Relaxed structures from a DFT study of these cases:
- N on Si's site with added H near the interface of pseudomorphic Si0.5Ge0.5 on Si(001)
- N on Si's site near the interface of pseudomorphic Si0.5Ge0.5 on Si(001)

They can include metastable forms and reference structures, such as a clean host or a free molecule. Learned potentials proposed many of the starting structures, and made any amorphous part.

A periodic cell (Ge60NSi179, net moment 1 μB), relaxed in r2SCAN:
240
Lattice="12.174 0 0 0 12.174 0 0 0 33.1968" pbc="T T T"
Ge 7.911 0.589 0.698
Si 11.591 1.812 0.681
Si 3.046 3.016 0.737
Si 6.68 4.258 0.676
Ge 10.348 5.466 0.671
Ge 1.834 6.664 0.719
Si 5.466 7.957 0.693
Ge 9.118 9.156 0.705
Ge 0.626 10.303 0.704
Si 4.267 11.565 0.733
Ge 0.024 0.016 2.117
Si 3.653 1.203 2.12
Ge 7.252 2.448 2.117
Ge 10.996 3.625 2.106
Si 2.414 4.813 2.118
Ge 6.077 6.103 2.059
Ge 9.786 7.313 2.135
Si 1.228 8.492 2.129
Si 4.893 9.757 2.103
Si 8.481 10.957 2.132
Si 1.86 0.615 3.522
Si 5.443 1.794 3.526
Ge 9.125 3.046 3.531
Si 0.624 4.261 3.527
Ge 4.228 5.477 3.507
Ge 7.897 6.732 3.533
Si 11.633 7.883 3.525
Ge 3.054 9.15 3.516
Si 6.68 10.365 3.518
Ge 10.316 11.56 3.516
Si 6.078 0.002 4.91
Si 0.02 6.07 4.897
Si 3.644 7.309 4.909
Si 7.283 8.567 4.905
Ge 10.992 9.707 4.915
Si 2.463 11.007 4.914
Ge 9.722 1.217 5
Ge 1.22 2.432 4.951
Ge 4.859 3.623 4.952
Ge 8.492 4.879 4.974
Si 7.846 0.628 6.338
Ge 1.838 6.67 6.321
Ge 5.468 7.915 6.298
Ge 9.118 9.103 6.33
Ge 0.641 10.43 6.345
Si 4.26 11.607 6.288
Si 11.571 1.828 6.385
Si 3.031 3.066 6.375
Si 6.678 4.232 6.366
Ge 10.387 5.49 6.356
Si 7.258 2.428 7.729
Si 10.984 3.641 7.737
Ge 1.197 8.535 7.747
Ge 4.846 9.789 7.711
Ge 8.547 11.001 7.733
Si 0.005 0.055 7.797
Ge 3.651 1.227 7.756
Si 2.455 4.862 7.759
Ge 6.071 6.067 7.766
Si 9.715 7.294 7.766
Ge 9.123 3.035 9.092
Si 7.913 6.715 9.13
Si 1.814 0.643 9.18
Si 5.476 1.883 9.157
Ge 0.619 4.258 9.171
Si 4.231 5.467 9.167
Ge 11.52 7.92 9.194
Ge 3.026 9.172 9.19
Ge 6.693 10.387 9.157
Si 10.377 11.567 9.152
Si 4.824 3.663 10.547
Ge 8.508 4.896 10.525
Ge 6.103 0.081 10.584
Ge 9.735 1.202 10.563
Si 1.259 2.445 10.594
Si 0.027 6.097 10.579
Ge 3.641 7.288 10.603
Ge 7.305 8.518 10.573
Si 10.912 9.774 10.567
Si 2.394 11.017 10.551
Si 7.93 0.643 12.017
Ge 11.598 1.825 11.991
Si 3.044 3.095 11.982
Ge 6.658 4.252 11.959
Ge 10.361 5.513 11.958
Si 1.798 6.674 12.001
Si 5.48 7.913 11.976
Si 9.115 9.209 11.966
Ge 0.578 10.387 11.957
Ge 4.207 11.632 11.96
Ge 4.875 9.756 13.35
Si 3.633 1.292 13.356
Si 7.328 2.455 13.375
Ge 10.95 3.677 13.423
Si 2.437 4.901 13.405
Ge 6.05 6.108 13.418
Ge 9.686 7.369 13.371
Ge 1.184 8.519 13.39
Si 8.549 11.004 13.369
Si 12.15 12.17 13.413
Ge 1.827 0.641 14.76
Ge 5.467 1.882 14.759
Si 9.088 3.083 14.791
Si 0.625 4.307 14.774
Si 4.224 5.53 14.843
Si 7.903 6.691 14.787
Ge 3.056 9.108 14.814
Ge 6.719 10.413 14.78
Si 10.341 11.573 14.783
Ge 11.49 7.995 14.861
Si 6.055 0.059 16.175
Ge 9.699 1.23 16.176
Ge 1.197 2.489 16.197
Si 4.856 3.711 16.177
Si 8.517 4.898 16.164
Ge 0.014 6.106 16.209
Ge 7.314 8.518 16.189
Ge 2.431 10.971 16.223
Si 3.699 7.347 16.279
Si 10.866 9.83 16.279
Si 6.686 4.323 17.525
Si 7.842 0.628 17.57
Si 11.53 1.843 17.58
Si 3.056 3.093 17.56
Si 10.321 5.49 17.564
Si 1.861 6.737 17.594
Si 0.566 10.372 17.589
Si 4.289 11.613 17.582
Si 5.523 8.033 17.679
Si 9.031 9.209 17.686
Si 3.607 1.252 18.905
Si 7.267 2.485 18.887
Si 10.93 3.668 18.931
Si 2.447 4.896 18.935
Si 6.11 6.126 18.93
Si 9.767 7.336 18.929
Si 1.306 8.579 18.936
Si 12.058 12.164 18.938
Si 5.14 9.986 19.065
Si 8.145 10.99 19.065
N 6.541 10.793 19.951
Si 5.461 1.817 20.245
Si 1.769 0.596 20.264
Si 9.107 3.023 20.274
Si 0.607 4.263 20.273
Si 4.288 5.478 20.283
Si 7.956 6.67 20.286
Si 11.624 7.927 20.28
Si 3.195 9.201 20.286
Si 10.176 11.522 20.286
Si 6.146 11.982 21.3
Si 9.732 1.203 21.638
Si 1.211 2.429 21.627
Si 4.88 3.633 21.634
Si 8.533 4.84 21.646
Si 0.013 6.085 21.639
Si 3.679 7.312 21.633
Si 10.939 9.73 21.629
Si 2.424 10.957 21.632
Si 7.358 8.377 21.74
Si 7.87 0.488 22.866
Si 4.352 11.499 22.858
Si 11.567 1.809 22.988
Si 3.052 3.02 22.979
Si 6.703 4.225 22.993
Si 10.362 5.456 22.995
Si 1.847 6.686 22.986
Si 5.489 7.862 23.02
Si 9.159 9.086 23.022
Si 0.6 10.334 22.983
Si 3.72 1.161 24.269
Si 7.287 2.339 24.278
Si 2.447 4.847 24.344
Si 1.219 8.506 24.345
Si 4.884 9.719 24.325
Si 8.524 10.927 24.331
Si 0.008 12.156 24.345
Si 10.964 3.627 24.351
Si 6.096 6.035 24.374
Si 9.758 7.262 24.377
Si 1.874 0.573 25.658
Si 5.488 1.788 25.688
Si 9.118 2.978 25.665
Si 0.621 4.239 25.706
Si 4.263 5.44 25.722
Si 7.922 6.659 25.721
Si 11.584 7.884 25.724
Si 3.055 9.116 25.691
Si 6.703 10.319 25.699
Si 10.35 11.544 25.699
Si 1.253 2.401 27.039
Si 9.746 1.189 27.066
Si 4.88 3.609 27.066
Si 8.521 4.809 27.052
Si 0.015 6.058 27.08
Si 3.656 7.284 27.058
Si 7.308 8.495 27.068
Si 10.959 9.719 27.067
Si 2.448 10.938 27.055
Si 6.095 12.144 27.061
Si 7.915 0.585 28.427
Si 11.591 1.802 28.408
Si 3.055 3.016 28.429
Si 6.701 4.225 28.43
Si 10.349 5.439 28.419
Si 1.839 6.681 28.436
Si 5.479 7.887 28.424
Si 9.131 9.111 28.431
Si 0.619 10.337 28.418
Si 4.268 11.545 28.425
Si 3.658 1.194 29.794
Si 7.306 2.404 29.801
Si 10.977 3.623 29.784
Si 2.452 4.851 29.79
Si 6.086 6.059 29.785
Si 9.733 7.273 29.781
Si 1.224 8.516 29.787
Si 4.873 9.715 29.781
Si 8.524 10.94 29.795
Si 0.019 12.16 29.787
Si 9.143 3.018 31.147
Si 0.628 4.239 31.149
Si 11.563 7.9 31.134
Si 6.688 10.334 31.15
Si 10.361 11.559 31.142
Si 1.84 0.59 31.167
Si 5.471 1.811 31.166
Si 4.268 5.462 31.166
Si 7.904 6.678 31.151
Si 3.052 9.12 31.153
Si 9.772 1.207 32.518
Si 1.241 2.422 32.532
Si 4.853 3.634 32.539
Si 8.495 4.839 32.499
Si 0.011 6.078 32.482
Si 3.673 7.305 32.519
Si 7.282 8.508 32.511
Si 10.958 9.731 32.492
Si 2.475 10.945 32.529
Si 6.06 12.15 32.517

A periodic cell (Ge60NSi179, charge +1), relaxed in r2SCAN:
240
Lattice="12.174 0 0 0 12.174 0 0 0 33.1968" pbc="T T T"
Ge 7.907 0.599 0.696
Si 11.587 1.82 0.679
Si 3.042 3.024 0.734
Si 6.673 4.267 0.674
Ge 10.344 5.473 0.671
Ge 1.832 6.672 0.719
Si 5.463 7.965 0.693
Ge 9.116 9.163 0.706
Ge 0.625 10.313 0.7
Si 4.265 11.574 0.73
Ge 0.022 0.022 2.115
Si 3.65 1.209 2.118
Ge 7.247 2.455 2.114
Ge 10.994 3.63 2.106
Si 2.412 4.819 2.118
Ge 6.074 6.11 2.059
Ge 9.785 7.318 2.135
Si 1.227 8.499 2.128
Si 4.89 9.764 2.102
Si 8.479 10.963 2.131
Si 1.859 0.615 3.522
Si 5.442 1.794 3.525
Ge 9.124 3.045 3.529
Si 0.624 4.26 3.527
Ge 4.229 5.476 3.507
Ge 7.898 6.731 3.534
Si 11.635 7.883 3.525
Ge 3.055 9.15 3.516
Si 6.68 10.364 3.518
Ge 10.316 11.559 3.515
Si 6.078 0 4.91
Si 0.021 6.067 4.897
Si 3.645 7.306 4.91
Si 7.284 8.565 4.906
Ge 10.991 9.704 4.915
Si 2.463 11.004 4.914
Ge 9.723 1.215 4.998
Ge 1.221 2.429 4.951
Ge 4.861 3.62 4.953
Ge 8.494 4.875 4.974
Si 7.848 0.619 6.337
Ge 1.841 6.661 6.322
Ge 5.471 7.905 6.299
Ge 9.121 9.092 6.332
Ge 0.642 10.42 6.347
Si 4.263 11.598 6.288
Si 11.574 1.818 6.384
Si 3.034 3.057 6.375
Si 6.683 4.222 6.366
Ge 10.391 5.479 6.358
Si 7.264 2.416 7.731
Si 10.99 3.628 7.739
Ge 1.198 8.521 7.75
Ge 4.848 9.778 7.71
Ge 8.55 10.99 7.733
Si 0.008 0.043 7.797
Ge 3.655 1.217 7.756
Si 2.46 4.851 7.761
Ge 6.077 6.054 7.766
Si 9.718 7.281 7.769
Ge 9.132 3.014 9.097
Si 7.919 6.694 9.134
Si 1.819 0.626 9.179
Si 5.482 1.867 9.157
Ge 0.627 4.24 9.174
Si 4.239 5.447 9.169
Ge 11.523 7.899 9.199
Ge 3.03 9.155 9.19
Ge 6.698 10.369 9.156
Si 10.382 11.549 9.153
Ge 8.514 4.871 10.53
Ge 6.11 0.063 10.583
Ge 9.747 1.18 10.572
Si 1.268 2.424 10.596
Si 4.833 3.642 10.552
Si 0.03 6.072 10.587
Ge 3.649 7.27 10.6
Ge 7.311 8.499 10.572
Si 10.916 9.754 10.568
Si 2.401 11 10.551
Si 7.937 0.617 12.018
Ge 11.615 1.796 12.001
Si 3.055 3.063 11.986
Ge 6.668 4.221 11.967
Ge 10.366 5.475 11.97
Si 1.81 6.647 11.998
Si 5.488 7.887 11.976
Si 9.122 9.181 11.967
Ge 0.584 10.367 11.957
Ge 4.216 11.609 11.96
Ge 4.885 9.732 13.347
Si 3.647 1.26 13.367
Si 7.335 2.421 13.387
Ge 10.952 3.633 13.443
Si 2.442 4.869 13.399
Ge 6.057 6.081 13.418
Ge 9.693 7.339 13.373
Ge 1.197 8.496 13.379
Si 8.559 10.977 13.368
Si 0.002 12.142 13.429
Ge 1.859 0.601 14.79
Ge 5.479 1.841 14.778
Si 9.087 3.03 14.818
Si 0.636 4.273 14.775
Si 4.23 5.488 14.835
Si 7.911 6.656 14.789
Ge 11.508 7.961 14.848
Ge 3.067 9.081 14.808
Ge 6.731 10.379 14.779
Si 10.351 11.55 14.78
Si 6.075 0.011 16.195
Ge 9.699 1.167 16.22
Ge 1.211 2.46 16.203
Si 4.861 3.676 16.181
Si 8.521 4.861 16.17
Ge 0.021 6.075 16.203
Ge 7.324 8.488 16.189
Si 3.684 7.305 16.255
Si 10.904 9.808 16.251
Ge 2.482 10.923 16.262
Si 6.692 4.271 17.528
Si 7.828 0.549 17.641
Si 11.54 1.827 17.587
Si 3.071 3.055 17.571
Si 10.33 5.46 17.558
Si 1.863 6.703 17.592
Si 5.518 7.953 17.644
Si 0.582 10.353 17.589
Si 9.08 9.158 17.65
Si 4.358 11.557 17.654
Si 3.628 1.213 18.924
Si 7.282 2.447 18.906
Si 10.937 3.655 18.933
Si 2.452 4.866 18.937
Si 6.105 6.078 18.919
Si 9.782 7.311 18.913
Si 1.286 8.548 18.924
Si 12.095 12.159 18.931
Si 5.128 9.819 19.115
Si 8.257 10.874 19.115
Si 7.905 6.806 20.245
Si 1.784 0.588 20.278
Si 5.496 1.725 20.256
Si 9.094 3.087 20.278
Si 0.607 4.26 20.277
Si 4.294 5.433 20.286
Si 11.613 7.93 20.282
Si 3.148 9.15 20.303
N 6.696 10.341 20.285
Si 10.233 11.557 20.306
Si 7.223 8.777 21.445
Si 6.171 11.916 21.445
Si 9.723 1.252 21.64
Si 1.213 2.429 21.631
Si 4.896 3.579 21.641
Si 8.497 4.946 21.631
Si 0.006 6.09 21.636
Si 3.662 7.275 21.635
Si 10.957 9.753 21.633
Si 2.429 10.945 21.638
Si 7.896 0.537 22.92
Si 5.494 7.984 22.916
Si 9.076 9.188 22.918
Si 4.315 11.509 22.916
Si 11.562 1.833 22.992
Si 3.047 3.03 22.983
Si 6.699 4.264 22.982
Si 10.342 5.492 22.982
Si 1.829 6.692 22.994
Si 0.605 10.35 22.998
Si 0.002 0.006 24.35
Si 3.702 1.194 24.295
Si 7.285 2.397 24.295
Si 10.951 3.661 24.343
Si 2.44 4.863 24.343
Si 6.107 6.127 24.296
Si 9.689 7.329 24.297
Si 1.21 8.52 24.349
Si 4.864 9.734 24.35
Si 8.527 10.962 24.354
Si 1.858 0.598 25.673
Si 5.484 1.824 25.692
Si 9.12 3.012 25.674
Si 0.608 4.266 25.701
Si 4.272 5.508 25.672
Si 7.908 6.699 25.696
Si 11.53 7.929 25.677
Si 3.034 9.131 25.708
Si 6.694 10.346 25.704
Si 10.353 11.568 25.714
Si 1.238 2.433 27.042
Si 4.881 3.668 27.037
Si 8.511 4.85 27.04
Si 12.153 6.098 27.047
Si 6.088 0.001 27.063
Si 9.741 1.217 27.071
Si 3.646 7.306 27.061
Si 7.299 8.52 27.067
Si 10.95 9.74 27.071
Si 2.438 10.962 27.062
Si 7.911 0.608 28.429
Si 11.583 1.824 28.414
Si 3.054 3.058 28.408
Si 6.696 4.256 28.421
Si 10.337 5.467 28.411
Si 1.811 6.705 28.416
Si 5.471 7.909 28.423
Si 9.122 9.13 28.432
Si 0.611 10.354 28.422
Si 4.261 11.57 28.425
Si 0.012 0.005 29.788
Si 3.654 1.229 29.78
Si 7.299 2.43 29.794
Si 10.965 3.648 29.78
Si 2.433 4.878 29.777
Si 6.079 6.081 29.785
Si 9.725 7.293 29.782
Si 1.217 8.532 29.786
Si 4.867 9.737 29.78
Si 8.518 10.96 29.796
Si 9.135 3.037 31.144
Si 0.619 4.256 31.145
Si 11.558 7.914 31.134
Si 6.683 10.349 31.149
Si 10.356 11.573 31.143
Si 1.839 0.612 31.158
Si 5.466 1.831 31.16
Si 4.255 5.481 31.157
Si 7.897 6.693 31.152
Si 3.047 9.134 31.151
Si 9.765 1.222 32.515
Si 1.235 2.437 32.527
Si 4.843 3.651 32.533
Si 8.488 4.853 32.5
Si 0.006 6.091 32.483
Si 3.668 7.319 32.518
Si 7.278 8.522 32.511
Si 10.954 9.744 32.492
Si 2.472 10.962 32.523
Si 6.055 12.167 32.513

A periodic cell (Ge60NSi179, charge +1), relaxed in r2SCAN:
240
Lattice="12.174 0 0 0 12.174 0 0 0 33.1968" pbc="T T T"
Ge 7.912 0.608 0.692
Si 11.592 1.832 0.675
Si 3.045 3.034 0.731
Si 6.674 4.277 0.669
Ge 10.346 5.484 0.669
Ge 1.834 6.682 0.719
Si 5.465 7.976 0.693
Ge 9.12 9.174 0.705
Ge 0.632 10.325 0.704
Si 4.269 11.583 0.728
Ge 0.023 0.033 2.115
Si 3.65 1.217 2.115
Ge 7.247 2.463 2.109
Ge 10.994 3.639 2.101
Si 2.413 4.826 2.115
Ge 6.073 6.118 2.056
Ge 9.783 7.326 2.134
Si 1.226 8.507 2.128
Si 4.89 9.773 2.102
Si 8.479 10.972 2.13
Si 1.861 0.62 3.521
Si 5.443 1.798 3.521
Ge 9.124 3.05 3.523
Si 0.625 4.265 3.525
Ge 4.23 5.481 3.505
Ge 7.898 6.736 3.532
Si 11.635 7.886 3.524
Ge 3.056 9.155 3.516
Si 6.682 10.37 3.517
Ge 10.317 11.565 3.512
Si 6.075 0.004 4.908
Ge 1.218 2.433 4.949
Si 0.019 6.069 4.897
Si 3.643 7.309 4.909
Si 7.281 8.567 4.905
Ge 10.986 9.706 4.911
Si 2.459 11.007 4.914
Ge 9.719 1.219 4.995
Ge 4.859 3.623 4.951
Ge 8.492 4.877 4.97
Si 7.847 0.619 6.335
Ge 1.842 6.658 6.322
Ge 5.47 7.903 6.3
Ge 9.119 9.091 6.331
Ge 0.638 10.415 6.343
Si 4.262 11.599 6.287
Si 11.571 1.817 6.38
Si 3.033 3.055 6.372
Si 6.684 4.22 6.363
Ge 10.389 5.478 6.356
Si 7.26 2.414 7.732
Si 10.986 3.626 7.738
Ge 4.841 9.777 7.711
Ge 8.542 10.988 7.732
Si 0 0.038 7.79
Ge 3.65 1.216 7.757
Si 2.457 4.847 7.761
Ge 6.075 6.049 7.765
Si 9.711 7.278 7.77
Ge 1.191 8.517 7.75
Ge 9.132 3.003 9.096
Si 7.914 6.685 9.136
Si 10.377 11.544 9.148
Si 1.812 0.613 9.17
Si 5.482 1.859 9.158
Ge 0.625 4.229 9.172
Si 4.241 5.433 9.166
Ge 11.518 7.889 9.201
Ge 3.024 9.146 9.19
Ge 6.693 10.362 9.156
Ge 8.506 4.859 10.535
Ge 6.101 0.053 10.588
Ge 9.74 1.17 10.578
Si 1.257 2.406 10.591
Si 4.828 3.631 10.558
Si 0.021 6.059 10.592
Ge 3.646 7.257 10.594
Ge 7.3 8.491 10.575
Si 10.909 9.751 10.566
Si 2.391 10.993 10.552
Si 7.932 0.601 12.021
Ge 11.614 1.776 12.005
Si 3.047 3.025 11.976
Ge 6.67 4.199 11.975
Ge 10.363 5.438 11.977
Si 1.812 6.624 11.987
Si 5.478 7.872 11.978
Si 9.117 9.173 11.961
Ge 0.575 10.359 11.957
Ge 4.21 11.589 11.961
Si 3.638 1.233 13.378
Si 7.322 2.397 13.405
Si 2.419 4.826 13.375
Ge 6.046 6.068 13.422
Ge 9.689 7.329 13.363
Ge 1.213 8.486 13.364
Ge 4.873 9.717 13.356
Si 8.553 10.964 13.378
Si 12.169 12.132 13.45
Ge 10.928 3.597 13.471
Ge 1.863 0.562 14.811
Ge 5.474 1.794 14.794
Si 0.63 4.229 14.777
Si 4.204 5.423 14.794
Si 7.919 6.64 14.775
Ge 11.531 7.908 14.809
Ge 3.058 9.069 14.821
Ge 6.725 10.36 14.783
Si 10.341 11.534 14.794
Si 9.068 2.971 14.856
Ge 1.198 2.425 16.223
Si 4.843 3.639 16.174
Si 8.513 4.852 16.166
Ge 0.014 6.045 16.202
Si 3.65 7.226 16.192
Ge 7.33 8.488 16.204
Si 10.939 9.769 16.218
Si 6.057 12.146 16.233
Ge 9.638 1.103 16.306
Ge 2.498 10.908 16.318
Si 6.683 4.243 17.5
Si 10.325 5.44 17.548
Si 5.473 7.834 17.541
Si 11.518 1.795 17.601
Si 3.07 3.013 17.584
Si 1.854 6.677 17.584
Si 9.159 9.112 17.567
Si 0.569 10.339 17.605
Si 4.391 11.481 17.722
Si 7.76 0.43 17.765
Si 7.258 2.456 18.899
Si 10.929 3.642 18.94
Si 2.446 4.847 18.936
Si 6.099 6.035 18.898
Si 9.776 7.312 18.913
Si 1.277 8.527 18.929
Si 3.636 1.185 18.961
Si 12.006 12.125 18.968
Si 5.157 9.6 19.055
Si 7.674 11.2 19.789
N 6.729 9.675 19.95
Si 7.938 6.649 20.231
Si 1.747 0.579 20.277
Si 5.441 1.942 20.293
Si 9.101 3.023 20.279
Si 0.603 4.254 20.279
Si 4.263 5.505 20.281
Si 11.608 7.912 20.282
Si 3.144 9.147 20.278
Si 10.09 11.483 20.327
Si 7.205 8.589 21.321
Si 6.301 0.169 21.523
Si 1.229 2.437 21.635
Si 8.524 4.862 21.636
Si 0.002 6.083 21.64
Si 3.63 7.314 21.644
Si 10.95 9.738 21.636
Si 2.483 10.968 21.616
Si 9.757 1.241 21.673
Si 4.856 3.727 21.671
Si 5.502 7.976 22.893
Si 9.019 9.182 22.853
Si 4.405 11.587 22.854
Si 11.593 1.853 23.001
Si 3.047 3.06 22.997
Si 6.703 4.3 23.006
Si 10.34 5.496 22.988
Si 1.817 6.698 23.001
Si 0.633 10.366 22.969
Si 7.953 0.723 23.061
Si 0.02 0.013 24.341
Si 3.723 1.21 24.283
Si 6.106 6.16 24.307
Si 9.67 7.361 24.275
Si 1.211 8.542 24.339
Si 4.897 9.778 24.287
Si 8.514 10.986 24.314
Si 7.315 2.515 24.409
Si 10.961 3.681 24.358
Si 2.435 4.883 24.36
Si 1.876 0.619 25.664
Si 5.483 1.852 25.713
Si 9.154 3.085 25.742
Si 0.612 4.286 25.717
Si 4.279 5.522 25.678
Si 7.913 6.727 25.701
Si 11.524 7.951 25.659
Si 3.062 9.163 25.663
Si 6.702 10.371 25.687
Si 10.351 11.575 25.685
Si 1.244 2.445 27.044
Si 12.151 6.129 27.045
Si 3.657 7.34 27.041
Si 2.453 10.976 27.044
Si 6.095 0.018 27.06
Si 9.749 1.227 27.064
Si 4.877 3.691 27.055
Si 8.53 4.91 27.082
Si 7.305 8.551 27.062
Si 10.953 9.76 27.06
Si 7.919 0.624 28.425
Si 11.59 1.834 28.412
Si 3.054 3.076 28.418
Si 6.701 4.279 28.429
Si 10.355 5.51 28.439
Si 1.821 6.734 28.401
Si 5.478 7.93 28.417
Si 9.13 9.153 28.43
Si 0.621 10.37 28.406
Si 4.269 11.584 28.42
Si 0.021 0.016 29.783
Si 3.658 1.241 29.779
Si 7.305 2.446 29.791
Si 10.971 3.664 29.778
Si 2.433 4.904 29.772
Si 6.08 6.103 29.785
Si 9.733 7.329 29.798
Si 1.222 8.553 29.779
Si 4.872 9.753 29.778
Si 8.523 10.978 29.795
Si 9.141 3.051 31.143
Si 0.624 4.273 31.143
Si 11.569 7.939 31.141
Si 3.052 9.149 31.148
Si 6.689 10.363 31.147
Si 10.364 11.587 31.141
Si 1.845 0.623 31.157
Si 5.472 1.843 31.157
Si 4.257 5.498 31.156
Si 7.9 6.712 31.153
Si 6.058 0.005 32.511
Si 9.771 1.235 32.512
Si 1.239 2.45 32.523
Si 4.845 3.663 32.528
Si 8.49 4.867 32.496
Si 0.007 6.106 32.481
Si 3.668 7.332 32.517
Si 7.279 8.537 32.512
Si 10.96 9.762 32.497
Si 2.475 10.973 32.522
